formula; symmetry; functional; result
V4W; R-3m; HSE06; cell volume per atom 14 Å^3/atom
Ba3La; #225; r²SCAN; bulk resistivity at room temperature 51 uOhm cm
Hf3Zr3C; #1; BEEF-vdW; cell volume per atom 21 Å^3/atom
AuPd; #141; r2SCAN+D3(BJ)-ATM; cell volume per atom 16 Å^3/atom